Simulation summary

When Sr6ZrO8 in Fm-3m (at 300 K) is calculated with DFT-r2SCAN, the third-order force as a percentage of the second-order force for classical thermal displacements is 16, the four-phonon percentage of the total scattering rate of heat-carrying phonons is 5 and the coherence contribution to lattice thermal conductivity in percent is 8.